When the (111) surface of Ba2HfTe2Se2 [Pbam] is calculated with r²SCAN+rVV10, the surface energy is 0.56 J/m2.